First-principles data

According to PBEsol, InAl₅PAs₅ (#25) (pressure: 2 GPa) has a lowest optical phonon frequency at Γ (imaginary shown as negative) of 49.17 cm^-1, a Tr(κ_L)/3 at 300 K of 23.45 W/(m K) and an average lattice thermal conductivity of the isotopically pure crystal at 300 K of 23.46 W/(m K).

At the PBEsol level, YHfAu₂Ge₂ (#164) shows a lowest optical phonon frequency at Γ (imaginary shown as negative) of -50.08 cm^-1.